Calculated properties

formula, space group, functional, result
I3BrCl4, Pm, PET-OMat-S+D3(BJ) (machine-learned potential), shear modulus (Hill average) 4.44 GPa; Young's modulus (Hill average) 11.47 GPa; highest zone-centre vibration of the computed cell 297.4 cm⁻¹; energy of mixing from ICl and BrCl in the Cm structure 13.48 meV/atom; Poisson's ratio (Hill average) 0.294
BaSe₆W₂, C2/m, PET-MAD-S 1.6 (machine-learned potential), shear modulus (Hill average) 21.44 GPa; Young's modulus (Hill average) 55.65 GPa; Poisson's ratio (Hill average) 0.298; longitudinal speed of sound in a polycrystal 3.449 km/s; transverse speed of sound in a polycrystal 1.850 km/s; elastic Debye temperature 200.6 K
AgAuHfZn, F4̄3m, PET-OMat-S (machine-learned potential), shear modulus (Hill average) 23.29 GPa; Young's modulus (Hill average) 65.75 GPa; elastic constant C11 132.9 GPa; elastic constant C12 119.9 GPa; elastic constant C44 50.65 GPa; Poisson's ratio (Hill average) 0.412
BeSe₄TeZn₄, Cm, PET-OMAD-S (machine-learned potential), shear modulus (Hill average) 29.81 GPa; Young's modulus (Hill average) 76.91 GPa; Poisson's ratio (Hill average) 0.290; longitudinal speed of sound in a polycrystal 4.344 km/s; transverse speed of sound in a polycrystal 2.362 km/s; elastic Debye temperature 279.2 K